{"compound": "Cu₄ScTi₂", "space_group": "I4/mmm, tetragonal", "method": "r²SCAN", "absorption cross section per particle volume (C_abs/V) for a small sphere immersed in water, 400 to 700 nm [μm²/μm³]": 15, "absorption cross section per particle volume (C_abs/V) for a small sphere immersed in water, 700 to 1350 nm [μm²/μm³]": 4.8}
{"compound": "MnCoZn", "space_group": "I4mm", "method": "r²SCAN", "absorption cross section per particle volume (C_abs/V) for a small sphere immersed in water, 400 to 700 nm [μm²/μm³]": 13, "absorption cross section per particle volume (C_abs/V) for a small sphere immersed in water, 700 to 1350 nm [μm²/μm³]": 8.6}
{"compound": "EuLuPd₂", "space_group": "P4/mmm, tetragonal", "method": "r²SCAN", "absorption cross section per particle volume (C_abs/V) for a small sphere immersed in water, 400 to 700 nm [μm²/μm³]": 30, "absorption cross section per particle volume (C_abs/V) for a small sphere immersed in water, 700 to 1350 nm [μm²/μm³]": 6.2}
{"compound": "Sr3Au4Zn2Al2", "space_group": "P-3m1", "method": "r²SCAN", "absorption cross section per particle volume (C_abs/V) for a small sphere immersed in water, 400 to 700 nm [μm²/μm³]": 23, "absorption cross section per particle volume (C_abs/V) for a small sphere immersed in water, 700 to 1350 nm [μm²/μm³]": 7.1}
{"compound": "Ca₂Ni₇P₃Sc", "space_group": "I4̄m2, tetragonal", "method": "r²SCAN", "absorption cross section per particle volume (C_abs/V) for a small sphere immersed in water, 400 to 700 nm [μm²/μm³]": 20, "absorption cross section per particle volume (C_abs/V) for a small sphere immersed in water, 700 to 1350 nm [μm²/μm³]": 5.6}
{"compound": "AgInLa₂", "space_group": "P4/mmm, tetragonal", "method": "r²SCAN", "absorption cross section per particle volume (C_abs/V) for a small sphere immersed in water, 400 to 700 nm [μm²/μm³]": 21, "absorption cross section per particle volume (C_abs/V) for a small sphere immersed in water, 700 to 1350 nm [μm²/μm³]": 5.0}
{"compound": "GaHfZr₂", "space_group": "P4/mmm, tetragonal", "method": "r²SCAN", "absorption cross section per particle volume (C_abs/V) for a small sphere immersed in water, 400 to 700 nm [μm²/μm³]": 14, "absorption cross section per particle volume (C_abs/V) for a small sphere immersed in water, 700 to 1350 nm [μm²/μm³]": 4.0}
{"compound": "Se₂Ta₂Te", "space_group": "P2₁/m, monoclinic", "method": "r²SCAN", "absorption cross section per particle volume (C_abs/V) for a small sphere immersed in water, 400 to 700 nm [μm²/μm³]": 9.3, "absorption cross section per particle volume (C_abs/V) for a small sphere immersed in water, 700 to 1350 nm [μm²/μm³]": 6.5}
{"compound": "GeLa₈S₃Se₄", "space_group": "R3̄m, rhombohedral", "method": "r²SCAN+rVV10", "absorption cross section per particle volume (C_abs/V) for a small sphere immersed in water, 400 to 700 nm [μm²/μm³]": 22, "absorption cross section per particle volume (C_abs/V) for a small sphere immersed in water, 700 to 1350 nm [μm²/μm³]": 22}
{"compound": "Sr3Ni4Sn4", "space_group": "I-43m", "method": "r²SCAN", "absorption cross section per particle volume (C_abs/V) for a small sphere immersed in water, 400 to 700 nm [μm²/μm³]": 19, "absorption cross section per particle volume (C_abs/V) for a small sphere immersed in water, 700 to 1350 nm [μm²/μm³]": 5.2}
{"compound": "Sc2NiSi", "space_group": "Amm2", "method": "r²SCAN", "absorption cross section per particle volume (C_abs/V) for a small sphere immersed in water, 400 to 700 nm [μm²/μm³]": 20, "absorption cross section per particle volume (C_abs/V) for a small sphere immersed in water, 700 to 1350 nm [μm²/μm³]": 5.2}
{"compound": "FeGe₂Rh₄", "space_group": "R3̄m, rhombohedral", "method": "r²SCAN", "absorption cross section per particle volume (C_abs/V) for a small sphere immersed in water, 400 to 700 nm [μm²/μm³]": 12, "absorption cross section per particle volume (C_abs/V) for a small sphere immersed in water, 700 to 1350 nm [μm²/μm³]": 4.4}